Calculated properties

Q: What does transition-state theory on r2SCAN+rVV10 with PBEsol's prefactor give for a single W adatom on Ru(0001) with a quarter monolayer of N (remark: not checked against measurements; the slab's magnetism may be an artefact; the added element's arrangement is assumed)?
A: The per-path rate constant for hopping in the lowest-barrier direction at 25 °C is 0.059 s⁻¹, the per-path rate constant for hopping in the lowest-barrier direction at 100 °C is 33 s⁻¹, the per-path rate constant for hopping in the lowest-barrier direction at 250 °C is 45000 s⁻¹ and the per-path rate constant for hopping in the lowest-barrier direction at 400 °C is 2.5e+06 s⁻¹.

Task: estimate the DD-RSH-CAM result for interstitial Zn in C (space group Fd-3m).
Answer: d_min(Zn–C), q = +2 1.73 Å, d_min(Zn–C), q = 0 1.72 Å, d_min(Zn–C), q = -1 1.75 Å and d_min(Zn–C), q = -2 1.77 Å

Task: estimate the r2SCAN+rVV10//rev-vdW-DF2 result for Al(N,N'-dimethylacetamidinate)(CH₃)₂ on Al-terminated RuAl(100) (Me-amd: N,N'-dimethylacetamidinate) (remark: the same calculation in rev-vdW-DF2 missed its lab check on binding energies).
Answer: adsorption Gibbs free energy ΔG_ads(T, p) at T = 200 °C and p = 10 Pa, harmonic approximation -0.12 eV and adsorption Gibbs free energy ΔG_ads(T, p) at T = 300 °C and p = 10 Pa, harmonic approximation 0.25 eV

Task: estimate the r2SCAN+rVV10 result for an O atom (in C12H10Co2O6; bonded to C; one of 3 alike) of reacted dicobalt hexacarbonyl tert-butylacetylene (rearranged) on bare monoclinic HfO2(-111) (coverage 0.76 per nm²) (remark: other products may be lower).
Answer: O–C bond length 1.14 Å and height z (z = 0 at the top heavy atom of the adsorbate-free surface) 2.3 Å

Q: What does r²SCAN give for Nb_Al at the Σ5 (310)[001] STGB of CsCl-type RhAl (substituted for Al where the boundary is most open, one solute atom per 0.84 nm² of grain boundary) (remark: not checked against measurements)?
A: The E_seg vs. substitutional solute in bulk RhAl (E_seg < 0: segregation favored) is -1.13 eV.

Task: estimate the r2SCAN on HSE06 geometries result for the arsenic–titanium complex (As_Si–Ti_Si) in 4H-silicon carbide (4H polytype, charge 0, spin 1/2, on the hexagonal site of Si and the quasi-cubic site of Si, about Cs symmetry, nucleus: Si with 4 C at 1.85 to 1.91 Å, 2.96 Å from the atom with the most spin, mean of 2 alike) (remark: the isotropic part lacks core polarization).
Answer: ²⁹Si a_iso -13.3 MHz and silicon-29 dipolar hyperfine coupling constant (A∥ − A_iso)/2 -0.67 MHz

Task: estimate the DD-PBE0 on HSE06 geometries result for the aluminum–tungsten complex (Al_Hf–W_Hf) in HZO (space group Pc) (polar orthorhombic phase, alternating Hf/Zr (001) layers, charge state 0, S = 1/2, approximately C1 symmetry).
Answer: total spin population on the Al atoms 0.00 electrons, total spin population on the Hf atoms 0.01 electrons, total spin population on the O atoms 0.21 electrons, total spin population on the W atoms 0.74 electrons and total spin population on the Zr atoms 0.03 electrons

Q: What does r2SCAN+rVV10 give for a gain peak (mostly the O-H stretch of weakly hydrogen-bonded OH bonded to Si) in the infrared difference spectrum (after less before, reacting groups only, field normal to the surface, 20 cm-1 line width) of the step O-SiMe3* + AlMe3 → O-AlMe2* + SiMe4 (earlier: SiMe3(NMe2) binds at O-H and loses NMe2 as HNMe2) on α-cristobalite SiO₂(101) with a single-silanol density of 4.9 nm⁻² (1.6 nm² per periodic cell) (remark: not checked against measurements; the product may have lower forms)?
A: The height-matched single-line IR intensity gained per simulation cell is 96 km/mol.